Calculated properties

## single Pd-for-Ni substitution (site depth 4.4 Å) in Ni-terminated δ-Ni2Si(100), unit cell with b < a < c
rev-vdW-DF2 results
Δz of Pd from the topmost clean-surface atoms (positive outward): -4.34 Å
shift of Pd from its lattice site: 0.07 Å
shortest d(Pd–Si): 2.42 Å
shortest d(Pd–Ni): 2.60 Å
net Bader charge of Pd: -0.52 e
maximum host-atom displacement: 0.21 Å